Calculated properties

According to HSE06, a vacant Y site in cubic Y₂O₃ (charge -2, spin 1/2, on the Y site with 6 O at a mean 2.28 Å, about C1 symmetry, nucleus: Y with 6 O at 2.11 to 2.41 Å, 2.41 Å from the atom with the most spin) (remark: this charge is never the stable one; the isotropic part lacks core polarization) has an isotropic ⁸⁹Y hyperfine coupling a of 5.30 MHz and an axial ⁸⁹Y hyperfine coupling b (A∥ = a + 2b) of -0.68 MHz.